Simulation summary

Task: estimate the DFT-r2SCAN result for InTa8B2Te8 in Cm.
Answer: shear modulus G 15 GPa and modulus of elasticity 37 GPa

Q: What does DFT-r2SCAN give for K3Nb6O16 in C2/m?
A: The magnetic moment is 0.0 μ_B/atom.

Task: estimate the r2SCAN+rVV10 result for Cu2KLaS6Sb2 in Pmn21.
Answer: average volume per atom 23 A^3/atom

Q: What does DFT-r2SCAN give for Pd15CuBeBi7 in P1?
A: The formation energy from the elements is -0.2 eV/atom.

Q: What does r2SCAN+rVV10 give for AlC2Ta3 in P63/mmc?
A: The bulk modulus K is 242 GPa.

Task: estimate the DFT-r2SCAN result for Co3Ni in Pm-3n.
Answer: formation energy from the elements 0.1 eV/atom

Q: What does r2SCAN+U give for Sr6MgFe2WO14 in P4?
A: The first-step weight loss due to O2 release is 1.5 %.

Q: What does evGW0 give for Ga2O7Si2 in C2/m?
A: The computed energy gap is 7.2 eV.

Task: estimate the DFT-r2SCAN result for GaMnO3 in C2/m.
Answer: largest site-resolved magnetic moment 3.29 Bohr magnetons, spontaneous magnetization 0.00 T and energy by which FM order is favored over the best competing order -41 meV per magnetic atom

Q: What does DFT-r2SCAN give for Cd3S2Cl2 in I213?
A: The theoretical density is 4.50 g cm⁻³, the energy relative to competing phases is 80 meV atom⁻¹ and the cohesive energy per atom is 2.63 eV/atom.

Q: What does r2SCAN+rVV10 give for N4TaZr3 in Pm-3m?
A: The theoretical density is 9.15 g cm⁻³, the energy relative to competing phases is 118 meV atom⁻¹, the cohesive energy per atom is 7.45 eV/atom and the D(EF) is 0.35 per eV per atom.

Q: What does DFT-r2SCAN give for B2HfMgO6 in R-3?
A: The formation energy from the elements is -3.1 eV/atom.

Task: estimate the DFT-HSE06 result for HfLuO6Ta in Pc.
Answer: formation energy from the elements -3.4 eV/atom

Task: estimate the r2SCAN+rVV10 result for the (311) surface of Al4BiSb3 in P-43m.
Answer: γ_surf 0.8 J/m²

Task: estimate the DFT-r2SCAN result for SrNb2O4 in Pmm2.
Answer: theoretical density 5.97 g cm⁻³, energy relative to competing phases -24 meV atom⁻¹ and cohesive energy per atom 6.60 eV/atom

Q: What does DFT-r2SCAN give for the (10-11) surface of NiAs-type PtSb?
A: The γ_surf is 0.7 J/m².